| Compound | Case | Functional | Remark | Change in ionisation energy from the bare film (from the bulk band edge, mean of both faces) [eV] |
|---|---|---|---|---|
| T-phase (P42/nmc) HfO2 (101) film with 5 layers of metal ions and vacuum on both sides | indexed on a 3.6 × 3.6 × 5.2 Å cell, with 3 HCl taken up on each face per 45 Å² cell | r²SCAN+rVV10 | not checked against measurements; the bare film is only metastable; it may have no barrier to the lower form; some molecules are loosely bound and turn easily; sensitive to the arrangement of H; only metastable | 0.84 |